Computed values

Compound & Space group & Theory & m$_e$* [m0] \\
\hline
Br$_3$Cl$_3$Cs$_2$Sn$_2$ & P$\bar{4}$m2 & PBEsol+D3 & 0.09 \\